DFT results

La3RuGa3Ge2 in P-62m, hexagonal; r2SCAN; number of electrons in occupied 5d states per La atom 2.1; occupied La 5d band centre relative to EF -2.45 eV; number of electrons in occupied 4f states per La atom 0.2; occupied La 4f band centre relative to EF -1.64 eV; number of electrons in occupied 4d states per Ru atom 7.3; occupied Ru 4d band centre relative to EF -1.93 eV
SrGeRuO5 in C2/c, monoclinic; r2SCAN; number of electrons in occupied 4s states per Ge atom 0.5; barycentre of the filled part of the Ge 4s band referenced to the valence band edge Ev -8.63 eV; number of electrons in occupied 4p states per Ge atom 1.0; barycentre of the filled part of the Ge 4p band referenced to the valence band edge Ev -5.56 eV; number of electrons in occupied 4d states per Ru atom 5.9; barycentre of the filled part of the Ru 4d band referenced to the valence band edge Ev -3.51 eV
C15 PrNi2; r2SCAN; number of electrons in occupied 5d states per Pr atom 2.6; occupied Pr 5d band centre relative to EF -2.62 eV; number of electrons in occupied 3d states per Ni atom 8.9; occupied Ni 3d band centre relative to EF -1.82 eV
YFeRhSi2 in I-4m2; r2SCAN; minimum iron–silicon bond distance d_min 2.34 Å; minimum rhodium–silicon bond distance d_min 2.34 Å; minimum yttrium–silicon bond distance d_min 3.10 Å
Mn4Co5Ga in P4/mmm, tetragonal; r2SCAN; electronic DOS at the Fermi energy 0.63 per eV per atom
RbNbCl6 in C2/c, monoclinic; r²SCAN+rVV10; unsigned quadrupole coupling constant (QCC) of Nb 2.04 MHz; highest pure quadrupole resonance frequency of niobium 0.339 MHz
ZrTi3Pd2 in P4mm; r2SCAN; minimum titanium–palladium bond distance d_min 2.69 Å; minimum zirconium–titanium bond distance d_min 2.97 Å
Cs3LaNb2O8 in P-3m1; r2SCAN; in-plane (ab) electron effective mass 0.86 m_0; me* along c 1.9 m_0
RhPtZnGa in F-43m, cubic; r2SCAN; minimum platinum–gallium bond distance d_min 2.62 Å; minimum platinum–zinc bond distance d_min 2.62 Å; minimum rhodium–zinc bond distance d_min 2.62 Å
MgPd2Pt4 in C2/m, monoclinic; r2SCAN; mean imaginary part of the interband dielectric function from 800 to 2500 nm 80
Sr4TeSe3 in P2/c, monoclinic; r²SCAN+rVV10; electron m* at 3° relative to [101] 0.38 m_0; electron effective mass along the b axis 0.39 m_0; electron m* at 3° relative to [10−1] 0.40 m_0
La2LuS3 in P-3m1, trigonal; r2SCAN; hyperbolic bandwidth 0.00 eV; mean imaginary part of the interband dielectric function from 800 to 2500 nm 9.1